DFT results

crystal  system  theory  remark  average Bader charge of the cations in cation plane 7 [e]  average Bader charge of the cations in cation plane 8 [e]
Mo(110)/wz-Al₀.₆₇Sc₀.₃₃N(0001)/Mo(110) heterostructure under short-circuit conditions  8 cation planes thick, ordered alloy with zigzag chains of the rarer cation, bcc Mo strained to fit the film, abrupt single-domain model, polarized from bottom to top, with one N vacancy in the layer of cation plane 5 from the bottom, one per 83 Å², neutral cell, planes counted from the interface that the polarization points away from  r²SCAN+rVV10  not checked against measurements  2.22  2.01
slab of hexagonal wurtzite Zn₀.₆₇Mg₀.₃₃O(0001) in contact on both sides with the B-terminated surface of short-circuited ZrB₂(0001) electrodes  8 cation planes thick, ordered alloy with zigzag chains of the rarer cation, AlB₂-type ZrB₂ strained to fit the film, abrupt single-domain model, planes numbered from the interface P points away from  r²SCAN+rVV10  not checked against measurements  1.40  1.31
short-circuited TiB₂(0001)/Pca2_1-HfO₂(001)/TiB₂(0001) heterostructure with each electrode terminated by its Ti plane  abrupt single-domain model, 8 cation planes across the film, AlB₂-type TiB₂ lattice-matched to the film by strain, polarization (cubic fluorite reference) pointing toward higher plane numbers  r²SCAN+rVV10  not checked against measurements  2.61  1.76
wurtzite-type Zn₀.₆₇Mg₀.₃₃O(0001) capacitor with Ni-terminated NiAl(001) electrodes at zero bias  8 cation planes thick, ordered alloy with zigzag chains of the rarer cation, CsCl-type NiAl strained to fit the film, abrupt single-domain model, planes numbered from the interface P points away from  r²SCAN+rVV10  not checked against measurements  1.40  1.21